hexagonal lithium aluminum boride LiAlB₄ (No. 191) was studied in r²SCAN, where its solar absorption efficiency of a flat surface equals 28 %, its plasmonic figure of merit −ε′/ε″ at 555 nm equals 0.71, its optical reflectivity at a wavelength of 555 nm equals 60 %, its daylight transmittance at a film thickness of 10 nm equals 60 %, its variation of reflectance R with polarisation at 555 nm equals 31 points and its median-to-maximum ratio of the plasma frequencies along the three principal axes equals 1. rhombohedral Sr-Cu-In compound SrCu₂In (No. 166) was studied in r²SCAN, where its solar absorption efficiency of a flat surface equals 35 %, its plasmonic figure of merit −ε′/ε″ at 555 nm equals 0.64, its optical reflectivity at a wavelength of 555 nm equals 53 %, its daylight transmittance at a film thickness of 10 nm equals 51 %, its variation of reflectance R with polarisation at 555 nm equals 25 points and its median-to-maximum ratio of the plasma frequencies along the three principal axes equals 1. Within r²SCAN, trigonal lithium niobium telluride LiNbTe₂ (No. 164) is found to have a solar absorption efficiency of a flat surface of 65 %, a plasmonic figure of merit −ε′/ε″ at 633 nm of 0.00, an optical reflectivity at a wavelength of 633 nm of 32 %, a daylight transmittance at a film thickness of 10 nm of 53 %, a variation of reflectance R with polarisation at 633 nm of 15 points and a median-to-maximum ratio of the plasma frequencies along the three principal axes of 0.97. Within r2SCAN+rVV10, tetragonal AsSi₂TeZr₂ (No. 99) is found to have a solar absorption efficiency of a flat surface of 49 %, a plasmonic figure of merit −ε′/ε″ at 633 nm of 0.00 and an optical reflectivity at a wavelength of 633 nm of 52 %. cubic Nb-Pt-Al compound Nb₆PtAl (No. 200) was studied in r²SCAN, where its solar absorption efficiency of a flat surface equals 33 %, its plasmonic figure of merit −ε′/ε″ at 633 nm equals 0.24, its optical reflectivity at a wavelength of 633 nm equals 65 % and its daylight transmittance at a film thickness of 10 nm equals 14 %. Within r²SCAN, hexagonal zirconium cobalt boride ZrCo₃B₂ (No. 191) is found to have a solar absorption efficiency of a flat surface of 39 %, a plasmonic figure of merit −ε′/ε″ at 633 nm of 0.23, an optical reflectivity at a wavelength of 633 nm of 61 %, a variation of reflectance R with polarisation at 633 nm of 6 points and a median-to-maximum ratio of the plasma frequencies along the three principal axes of 0.43. Mg6HfAlB4 (P-6m2) was studied in r²SCAN, where its solar absorption efficiency of a flat surface equals 20 %, its plasmonic figure of merit −ε′/ε″ at 532 nm equals 1.41, its optical reflectivity at a wavelength of 532 nm equals 76 % and its daylight transmittance at a film thickness of 10 nm equals 28 %. Within r²SCAN, tetragonal K-Pt-Ga compound KPt₄Ga₄ (No. 97) is found to have a solar absorption efficiency of a flat surface of 41 %, a plasmonic figure of merit −ε′/ε″ at 633 nm of 0.32, an optical reflectivity at a wavelength of 633 nm of 49 % and a daylight transmittance at a film thickness of 10 nm of 45 %. Within r2SCAN+rVV10, monoclinic barium hafnium selenide BaHf₂Se₄ (No. 12) is found to have a solar absorption efficiency of a flat surface of 62 %, a plasmonic figure of merit −ε′/ε″ at 633 nm of 0.00, an optical reflectivity at a wavelength of 633 nm of 17 % and a light transmittance τv for a 10-nm-thick layer of 66 %. Within r²SCAN, BaGa3Sn (I4mm) is found to have a solar absorption efficiency of a flat surface of 38 %, a plasmonic figure of merit −ε′/ε″ at 633 nm of 0.00, an optical reflectivity at a wavelength of 633 nm of 58 %, a daylight transmittance at a film thickness of 10 nm of 16 %, a variation of reflectance R with polarisation at 633 nm of 3 points and a mean interband contribution to Im ε between 800 and 2500 nm of 31.5. hexagonal Ca-Ga-Sn compound CaGaSn (No. 194) was studied in r²SCAN, where its solar absorption efficiency of a flat surface equals 47 %, its plasmonic figure of merit −ε′/ε″ at 300 nm equals 0.58, its optical reflectivity at a wavelength of 300 nm equals 55 %, its daylight transmittance at a film thickness of 10 nm equals 14 % and its variation of reflectance R with polarisation at 300 nm equals 26 points. CrB-type ScSi (Cmcm) was studied in r²SCAN, where its solar absorption efficiency of a flat surface equals 50 %, its plasmonic figure of merit −ε′/ε″ at 633 nm equals 0.00, its optical reflectivity at a wavelength of 633 nm equals 41 %, its daylight transmittance at a film thickness of 10 nm equals 31 %, its variation of reflectance R with polarisation at 633 nm equals 7 points and its mean interband contribution to Im ε between 800 and 2500 nm equals 19.2. Within r²SCAN, orthorhombic Sr-Pt-In compound SrPtIn₂ (No. 63) is found to have a solar absorption efficiency of a flat surface of 42 %, a plasmonic figure of merit −ε′/ε″ at 300 nm of 0.64, an optical reflectivity at a wavelength of 300 nm of 51 % and a daylight transmittance at a film thickness of 10 nm of 29 %. tetragonal Li-In compound Li₂In₃ (No. 123) was studied in r²SCAN, where its solar absorption efficiency of a flat surface equals 16 %, its plasmonic figure of merit −ε′/ε″ at 532 nm equals 1.93, its optical reflectivity at a wavelength of 532 nm equals 83 %, its daylight transmittance at a film thickness of 10 nm equals 20 %, its variation of reflectance R with polarisation at 532 nm equals 3 points and its median-to-maximum ratio of the plasma frequencies along the three principal axes equals 1. Heusler InPt₂Sc was studied in r²SCAN, where its solar absorption efficiency of a flat surface equals 32 %, its plasmonic figure of merit −ε′/ε″ at 633 nm equals 1.66, its optical reflectivity at a wavelength of 633 nm equals 73 %, its daylight transmittance at a film thickness of 10 nm equals 58 %, its variation of reflectance R with polarisation at 633 nm equals 0 points and its median-to-maximum ratio of the plasma frequencies along the three principal axes equals 1. Within r²SCAN, orthorhombic Li-Ca-Cd compound LiCaCd (No. 74) is found to have a solar absorption efficiency of a flat surface of 21 %, a plasmonic figure of merit −ε′/ε″ at 633 nm of 1.73, an optical reflectivity at a wavelength of 633 nm of 77 %, a daylight transmittance at a film thickness of 10 nm of 51 %, a variation of reflectance R with polarisation at 633 nm of 16 points and a median-to-maximum ratio of the plasma frequencies along the three principal axes of 0.72. tetragonal niobium silicide Nb₃Si₂ (No. 127) was studied in r2SCAN+rVV10, where its solar absorption efficiency of a flat surface equals 43 %, its plasmonic figure of merit −ε′/ε″ at 1550 nm equals 0.19, its optical reflectivity at a wavelength of 1550 nm equals 68 % and its variation of reflectance R with polarisation at 1550 nm equals 4 points. trigonal Pd-Zn-In compound Pd₃ZnIn₂ (No. 164) was studied in r²SCAN, where its solar absorption efficiency of a flat surface equals 25 %, its plasmonic figure of merit −ε′/ε″ at 633 nm equals 2.81, its optical reflectivity at a wavelength of 633 nm equals 80 %, its daylight transmittance at a film thickness of 10 nm equals 66 %, its variation of reflectance R with polarisation at 633 nm equals 1 points and its median-to-maximum ratio of the plasma frequencies along the three principal axes equals 0.99. SrPb2Sn (P4/mmm) was studied in r²SCAN, where its solar absorption efficiency of a flat surface equals 18 %, its plasmonic figure of merit −ε′/ε″ at 532 nm equals 1.91, its optical reflectivity at a wavelength of 532 nm equals 82 %, its daylight transmittance at a film thickness of 10 nm equals 22 % and its variation of reflectance R with polarisation at 532 nm equals 2 points. Within r2SCAN+rVV10, tetragonal calcium iridium silicide CaIr₂Si₂ (No. 139) is found to have a solar absorption efficiency of a flat surface of 49 %, a median-to-maximum ratio of the plasma frequencies along the three principal axes of 0.81 and a ⟨σ_abs⟩/V over the 400–700 nm band for a small sphere in H₂O of 19.7 μm² per μm³. Within r2SCAN+rVV10, tetragonal Li-Hg-Bi compound Li₅Hg₂Bi (No. 123) is found to have a solar absorption efficiency of a flat surface of 39 %, a plasmonic figure of merit −ε′/ε″ at 555 nm of 0.32, an optical reflectivity at a wavelength of 555 nm of 54 %, a daylight transmittance at a film thickness of 10 nm of 32 %, a variation of reflectance R with polarisation at 555 nm of 6 points and a median-to-maximum ratio of the plasma frequencies along the three principal axes of 1. Within r²SCAN, KTa2Nb2O6 (P4/mmm) is found to have a solar absorption efficiency of a flat surface of 62 % and a daylight transmittance at a film thickness of 200 nm of 0.0 %. cubic Li-Zn compound LiZn₂ (No. 227) was studied in r²SCAN, where its solar absorption efficiency of a flat surface equals 24 %, its plasmonic figure of merit −ε′/ε″ at 250 nm equals 1.57, its optical reflectivity at a wavelength of 250 nm equals 65 %, its daylight transmittance at a film thickness of 10 nm equals 20 % and its variation of reflectance R with polarisation at 250 nm equals 0 points. trigonal calcium scandium magnesium boride CaScMg₆B₄ (No. 156) was studied in r²SCAN, where its solar absorption efficiency of a flat surface equals 22 %, its plasmonic figure of merit −ε′/ε″ at 800 nm equals 0.90, its optical reflectivity at a wavelength of 800 nm equals 83 %, its daylight transmittance at a film thickness of 10 nm equals 30 % and its variation of reflectance R with polarisation at 800 nm equals 11 points.